CaBa4Se3S2 (Cm) by DFT (r2SCAN) -> energy of formation -2.36 eV/atom
AlB2N3 (Cm) by r²SCAN+rVV10 (remark: without LO-TO splitting) -> top optical phonon 1319 cm-1
In4Al3P4As3 (R3m, No. 160) by DFT-PBEsol -> energy of formation -0.31 eV/atom
ZnCdO2 (P4/mmm), +3.6% uniaxial strain along [001], other dimensions held by hybrid DFT (HSE06) (remark: doubtful) -> computed band gap 0.79 eV